Simulation summary

| crystal | space group | case | functional | longest Pb bond length in the first coordination shell [Å] | lattice strain perpendicular to the (100) planes [%] |
|---|---|---|---|---|---|
| PbSn | F222 | (100) biaxial strain, ε = +1% | GGA-PBEsol | 3.247 | -0.497 |